Calculated properties

| Crystal | Space group | System | Method | Remark | Result |
|---|---|---|---|---|---|
| rutile SnO2 | #136 | substitutional gallium impurity at the tin site (GaSn), defects of charge -1 at 1×10²⁰ cm⁻³, 300 K, single-mode relaxation time approximation, no scattering by free electrons or holes | PBEsol (partly with r2SCAN force constants) + T-matrix and Boltzmann transport | the same calculation in r2SCAN missed its lab check on dopants that give free carriers; the defect's scattering is probably a little low | phonon frequency (below which 50% of the heat is carried) 2.9 THz; phonon mean free path (below which 50% of the heat is carried) 62 nm |
| dissociation of Al(N(CH3)2)2Cl* into Al(N(CH3)2)2* and Cl* on Al-terminated θ-CuAl2(001) | - | - | rev-vdW-DF2 | this method puts whole depositions too far uphill | reaction energy (each species adsorbed separately) 0.48 eV |
| SiH3OCH(CH2N(CH3)2)(CH3)(ads) on Cu(111) | - | - | detailed balance with unit sticking on rev-vdW-DF2 | this method missed its lab check on binding energies; some starts fell apart, so it may be short-lived | log10 of the desorption rate constant in s⁻¹ (200 °C) 10.3; log10 of the desorption rate constant in s⁻¹ (300 °C) 11.3; log10 of the desorption rate constant in s⁻¹ (400 °C) 12.0 |
| AlH(CH3)2Cl on Al-terminated Al3Ti(110) | - | - | optB88-vdW//rev-vdW-DF2 | the same calculation in rev-vdW-DF2 missed its lab check | formation energy (against Al(s), CH4(g), HCl(g) and H2(g)) -1.43 eV |